Simulation summary

Task: estimate the r²SCAN+rVV10 result for the band of the Si-O stretch of OH bonded to Hf and Si (one mode per cell) at the reacting site after the step O-HfCl3* + NH3 → O-HfCl2(NH2)* + HCl (earlier: HfCl4 binds at O-H and loses Cl as HCl) on (101)-oriented alpha-cristobalite SiO2 with 4.9 Q3 Si-OH surface sites per nm² (1.6 nm² cell) (remark: the product may have lower forms).
Answer: average length of the stretching bonds 1.672 Å and Cartesian harmonic force constant k coupling the two atoms along their bond 19.2 eV/Å²